Simulation summary

TlSe-type InGaTe2, tin substituting for tellurium, site fraction 1/16; r2SCAN+SOC (remark: doubtful: it includes the strain energy of another functional's geometry); substitution energy: 1.67 eV
Ga3AlSb4 (Amm2, no. 38), tellurium substituting for antimony (next to 4 Ga), site fraction 1/16; SevenNet-0 (machine-learned potential); substitution energy: -0.33 eV
Nb3V8Mo (P3m1), Zr substituting for Nb (next to 4 Nb and 12 V), 1 in 9; r2SCAN+D3(BJ)-ATM; substitution energy: 0.44 eV
FeSi-type ruthenium monosilicide (P2_13, no. 198), tellurium substituting for ruthenium, site fraction 1/16; r²SCAN (remark: doubtful); substitution energy: 5.69 eV
Au2AgIn2Sn (P-4m2, no. 115), germanium substituting for tin, site fraction 1/4; r2SCAN+D3(BJ)-ATM; substitution energy: 0.47 eV
KAs4O6Br (P6/mmm), Cd substituting for As, 1 in 12; SevenNet-l3i5 (machine-learned potential); substitution energy: 1.50 eV
Ba2CuO3 (Immm, no. 71), niobium substituting for copper, site fraction 1/5; SevenNet-l3i5 (machine-learned potential); substitution energy: -3.06 eV
Hf3ZrCo2 (Pmc2_1, no. 26), nickel substituting for cobalt (next to 5 Hf and 2 Zr), site fraction 1/8; HSE06 (remark: doubtful: it includes the strain energy of another functional's geometry); substitution energy: -0.66 eV
YHfZn2 (P4/mmm, no. 123), lithium substituting for zinc, site fraction 1/16; HSE06; substitution energy: 0.97 eV
Zr6NbC7 (R-3m, no. 166), manganese substituting for zirconium (site 1 of 3), site fraction 1/18; r²SCAN; substitution energy: 3.65 eV
Cd2Ge2P3As (C2, no. 5), tellurium substituting for arsenic, site fraction 1/4; HSE06 (remark: doubtful: it includes the strain energy of another functional's geometry); substitution energy: 1.13 eV
Ba2Se3 (Cmc2_1, no. 36), calcium substituting for barium, site fraction 1/12; MACE-MPA-0 (machine-learned potential); substitution energy: 0.47 eV
ZnSiPAs (I2_12_12_1, no. 24), bismuth substituting for phosphorus, site fraction 1/8; BEEF-vdW (remark: doubtful: it includes the strain energy of another functional's geometry); substitution energy: 1.73 eV
Y3InS (Cmcm), Se substituting for S, 1 in 6; r2SCAN+SOC (remark: doubtful: it includes the strain energy of another functional's geometry); substitution energy: 0.79 eV
Sc4CuC2Sb (P-6m2, no. 187), germanium substituting for antimony, site fraction 1/4; MACE-MPA-0 (machine-learned potential); substitution energy: 0.09 eV
SrPt2B (P3212), Cl substituting for B, 1 in 9; r2SCAN+SOC (remark: doubtful: it includes the strain energy of another functional's geometry); substitution energy: 0.49 eV